Simulation summary

Q: What does RPBE give for the (10-10) surface of Fe6Ga2B in P-62m?
A: The energy of oxygen adsorption with the revised Perdew–Burke–Ernzerhof (RPBE) functional is -0.51 eV, the energy of carbon adsorption with the revised Perdew–Burke–Ernzerhof (RPBE) functional is 2.07 eV and the carbon adsorption energy minus oxygen adsorption energy calculated with the RPBE functional is 2.58 eV.